DFT results

Sc6HfZr (Pmm2); PBEsol; energy of formation: 0.0 eV/atom
InSbTe2 (P21/m); r2SCAN+rVV10; energy of formation: -0.2 eV/atom